DFT results

- La2Ni2Ir(001) slab (space group C2/m, monoclinic), spin-paired calculation: r2SCAN vacuum work function 2.34 eV
- CuAu-I ordered In0.5Ga0.5As (space group P-4m2, tetragonal): HSE06 theoretical Eg^dir 0.71 eV, theoretical band gap with SOC 0.58 eV; vs measured: In0.5Ga0.5As (alloy): band gap = 0.8 eV (polycrystal, 100 K, direct, n = 5e16 to 2.5e18 cm-3, photoconductivity); In0.5Ga0.5As (alloy, F-43m): band gap = 0.75 eV
- NiCu2Be2 (space group I4/mmm), (001) surface, no spin: r2SCAN surface energy σ 1.86 J m⁻²
- Ti7Pt8InSi8 (space group F-43m, cubic): r2SCAN theoretical bandgap 0.00 eV
- BN (space group P-62c): r2SCAN+rVV10 magnetic moment 0.00 Bohr magnetons per atom
- Sr2ZnSi (space group P21/m, monoclinic): r2SCAN magnetic moment 0.00 Bohr magnetons per atom
- Pt6Al3Ge2Si(100) slab (space group P21, monoclinic): PBEsol surface energy σ 1.14 J m⁻²
- Ag3Al5S9 (space group P1, triclinic), spin-paired calculation: r2SCAN+rVV10 cell volume per atom 21.2 Å³/atom
- ZrZn2Al(212) slab (space group P4/mmm, tetragonal): PBEsol vacuum work function 4.06 eV
- RbTl3V2O7 (space group P-3m1, trigonal), N substituting for O (N_O): r2SCAN, against HSE06's band edges ionization energy of the deepest defect level, measured from the nearer band edge 0.75 eV, dopant acceptor ionisation energy from the valence-band edge 0.75 eV
- Nb2C (diniobium carbide) (space group Pnnm, orthorhombic): r2SCAN cell volume per atom 14.0 Å³/atom
- CaPd2Zn4(100) slab (space group P42/mnm, tetragonal): the study of adsorption in HSE06 (starting from r2SCAN's structures) ΔE_H* (HSE06) -0.22 eV, HSE06 adsorption energy of CO -0.77 eV, difference in adsorption energy (H minus CO) at the HSE06 level 0.55 eV
- MnAsO4 (manganese(III) arsenate) (space group P21/c, monoclinic): r2SCAN max. atomic moment 3.24 Bohr magnetons, volume magnetization μ0M 0.00 T, E(lowest non-FM order) − E(FM) -1 meV per magnetic atom
- Ac2Mo3S12 (space group C2/c): r2SCAN bulk modulus K 27 GPa
- Ba2NiGe2(40-1) slab (space group C2/m, monoclinic), spin-paired calculation: r2SCAN vacuum work function 2.13 eV
- AlHf4N3 (space group P63/mmc, hexagonal): r2SCAN magnetic moment 0.00 Bohr magnetons per atom
- Cs2GeTe3 (space group C2/m): r2SCAN+rVV10 enthalpy of formation -0.80 eV/atom
- NaTlF4(10-10) slab (space group P63mc, hexagonal), against: Si: r2SCAN+rVV10 semilocal ionization energy 9.47 eV, χ (semilocal DFT) 6.28 eV
- CaPtSc6I12(11-20) slab (space group R-3, rhombohedral): r2SCAN+rVV10 adsorption energy of CO calculated with this run's functional -0.71 eV, bond length of adsorbed CO 1.128 Å
- Ir3ZnGa2 (space group P-3m1, trigonal): revTPSS ρ 15.99 g/cm3, D(EF) 0.17 per eV per atom
- Mg15Ti16RuO48 (space group P1, triclinic): r2SCAN cell volume per atom 10.2 Å³/atom
- Mg3MoO6 (space group R3, rhombohedral): r2SCAN enthalpy of formation -2.64 eV/atom
- CsTaAs2 (space group I-42d, tetragonal): r2SCAN+rVV10 ρ 5.22 g/cm3, E_coh per atom 4.16 eV/atom
- ReAu5Bi3Sb3As6 (space group P-3), (10-10) surface: r2SCAN surface energy σ 0.42 J m⁻²